When MoPo₂ (P6₃/mmc, No. 194) is calculated with r²SCAN+rVV10, the work function difference ΔΦ between the two faces of a free-standing layer is 0.00 eV.